Q: What does SG4 give for CaZnSb2 [I4/mmm]?
A: The Hill shear modulus is 27.50 GPa, the aggregate Young's modulus Y (VRH) is 68.97 GPa, the C11 is 102.5 GPa, the C12 is 46.27 GPa, the C13 is 26.51 GPa and the C33 is 51.56 GPa.

Task: estimate the PBEsol result for rhombohedral Cl6In2MgPb [R-3, rhombohedral].
Answer: calculated bandgap 2.64 eV

Task: estimate the MACE-MPA-0+D3(BJ) (machine-learned potential) result for monoclinic C8H4N2Se2 [P21/c, monoclinic] (under 1.5 GPa pressure) (remark: without LO-TO splitting).
Answer: highest Γ-point phonon frequency 3152 cm⁻¹

Q: What does LDA give for tetragonal Al5MoRh4 [P4/mmm, tetragonal]?
A: The calculated bandgap is 0.00 eV.